crystal & space group & method & result \\
\hline
intermetallic TiFeRh$_2$ & P4/mmm & r²SCAN & mean Bader basin volume V$_{Bader}$ of Ti 9.0 Å^3; mean Bader basin volume V$_{Bader}$ of Fe 11.1 Å^3; mean Bader basin volume V$_{Bader}$ of Rh 17.5 Å^3 \\
cesium copper mercury chloride Cs$_2$CuHgCl$_6$ & I4/mmm & r2SCAN+U+rVV10 & mean Bader basin volume V$_{Bader}$ of Cs 36.6 Å^3; mean Bader basin volume V$_{Bader}$ of Cu 11.1 Å^3; mean Bader basin volume V$_{Bader}$ of Hg 20.3 Å^3; mean Bader basin volume V$_{Bader}$ of Cl 29.1 Å^3 \\
C$_{11}$H$_{10}$Cl$_2$N$_2$O$_9$ & P2$_1$2$_1$2 & r2SCAN+rVV10 & mean Bader basin volume V$_{Bader}$ of C 9.7 Å^3; mean Bader basin volume V$_{Bader}$ of H 4.7 Å^3; mean Bader basin volume V$_{Bader}$ of O 16.8 Å^3; mean Bader basin volume V$_{Bader}$ of N 12.2 Å^3; mean Bader basin volume V$_{Bader}$ of Cl 5.5 Å^3 \\
LaAsSe & I4/mmm & r2SCAN+rVV10 & mean Bader basin volume V$_{Bader}$ of La 20.6 Å^3; mean Bader basin volume V$_{Bader}$ of As 25.4 Å^3; mean Bader basin volume V$_{Bader}$ of Se 29.4 Å^3 \\